Computed values

## H₃KMn [Pm-3m, #221], treated as non-magnetic
GGA-PBEsol results
lattice constant a: 3.615 angstrom
density: 3.412 g/cc
average nearest-neighbor distance ⟨dNN⟩: 1.957 angstrom

## BaGa₂O₇V₂ [P1, #1]
PBE+U results
lattice constant a: 5.541 angstrom
unit-cell edge length b: 5.616 angstrom
c-axis lattice parameter: 8.083 angstrom

## GeN₄Si₂ [P2₁/m, #11], uniaxial strain ε = +1% along [010]
GGA-PBEsol results
lattice constant a: 7.725 angstrom
unit-cell edge length b: 2.994 angstrom
c-axis lattice parameter: 7.756 angstrom
density: 3.935 g/cc
average nearest-neighbor distance ⟨dNN⟩: 1.751 angstrom
shortest bond length from Ge to its first coordination sphere: 1.823 angstrom

## HfN₃NbTi [I4mm, #107], uniaxial strain ε = -0.5% along [110]
GGA-PBEsol results
lattice constant a: 3.091 angstrom
c-axis lattice parameter: 13.19 angstrom
density: 9.522 g/cc
average nearest-neighbor distance ⟨dNN⟩: 2.124 angstrom
shortest bond length from N to its first coordination sphere: 2.095 angstrom
largest N–ligand distance in the first coordination shell: 2.334 angstrom

## PtRu₃ [Pm-3m, #221]
GGA-PBE results
lattice constant a: 3.840 angstrom
density: 14.61 g/cc
average nearest-neighbor distance ⟨dNN⟩: 2.716 angstrom

## AlBP₂ [P3m1, #156], (0001) biaxial strain, ε = -2%
r2SCAN meta-GGA results
lattice constant a: 3.438 angstrom
c-axis lattice parameter: 18.04 angstrom
density: 2.691 g/cc
average nearest-neighbor distance ⟨dNN⟩: 2.087 angstrom
shortest bond length from B to its first coordination sphere: 1.978 angstrom
largest B–ligand distance in the first coordination shell: 2.084 angstrom

## BaHf₂O₆Sr [P4/mmm, #123], (001) biaxial strain, ε = -0.5%
GGA-PBEsol results
lattice constant a: 5.818 angstrom
c-axis lattice parameter: 4.142 angstrom
density: 8.031 g/cc
average nearest-neighbor distance ⟨dNN⟩: 2.229 angstrom
shortest bond length from Sr to its first coordination sphere: 2.901 angstrom
largest Sr–ligand distance in the first coordination shell: 2.909 angstrom

## MnCoNi2 [Pmm2], -1.5% biaxial strain in the (001) plane
GGA-PBEsol results
lattice constant a: 3.426 angstrom
unit-cell edge length b: 3.443 angstrom
c-axis lattice parameter: 10.59 angstrom
density: 9.224 g/cc
average nearest-neighbor distance ⟨dNN⟩: 2.429 angstrom
shortest bond length from Ni to its first coordination sphere: 2.429 angstrom

## AgCu₂Ni [P2, #3]
GGA-PBEsol results
lattice constant a: 4.452 angstrom
unit-cell edge length b: 5.281 angstrom
c-axis lattice parameter: 4.471 angstrom
density: 9.786 g/cc
average nearest-neighbor distance ⟨dNN⟩: 2.579 angstrom
conventional unit-cell parameter β: 108.5 degrees

## Nb2CuAl [Pmmm], +1% biaxial strain in the (001) plane
r2SCAN meta-GGA results
lattice constant a: 2.863 angstrom
unit-cell edge length b: 4.050 angstrom
c-axis lattice parameter: 5.492 angstrom
density: 7.206 g/cc
average nearest-neighbor distance ⟨dNN⟩: 2.728 angstrom
shortest bond length from Cu to its first coordination sphere: 2.746 angstrom

## AlB2-type ScZn₂, 3 GPa
r2SCAN meta-GGA results
lattice constant a: 4.273 angstrom
c-axis lattice parameter: 3.138 angstrom
density: 5.881 g/cc
average nearest-neighbor distance ⟨dNN⟩: 2.619 angstrom
mean bond length between the Zn site and its 11 nearest neighbours: 2.838 angstrom

## AlGa₂Sb₃ [P3m1, #156], (0001) biaxial strain, ε = +1.6%
GGA-PBE results
lattice constant a: 4.453 angstrom
c-axis lattice parameter: 21.57 angstrom
density: 4.766 g/cc
average nearest-neighbor distance ⟨dNN⟩: 2.709 angstrom
shortest bond length from Sb to its first coordination sphere: 2.704 angstrom
largest Sb–ligand distance in the first coordination shell: 2.720 angstrom